r²SCAN predicts that Li on Zn's site next to Si on Ga's site in InGaZnO4 (space group P2/m) (Ga and Zn ordered in rows, charge 0, C1 symmetry, local vibrational mode: the 2nd highest of 4) (remark: its lab check passed, but had no case like this) has a vibrational frequency in the harmonic approximation of 873 cm⁻¹, a harmonic wavenumber for ²⁸Si → ³⁰Si isotopic substitution at the Si atom of the defect of 862 cm⁻¹ and an ω$_{harm}$ (¹⁶O→¹⁸O, one O at 1.64 Å from defect Si) of 856 cm⁻¹.

optB88-vdW//r2SCAN+rVV10 predicts that the reaction AcOH → C2H3O* + O* + H* (in which further bonds part too; AcOH = acetic acid) on bare Mo(110) (1.12 nm² cell) (remark: not checked against measurements; other bonds change too) has an energy change of reaction from isolated reactants to adsorbed products of -4.04 eV.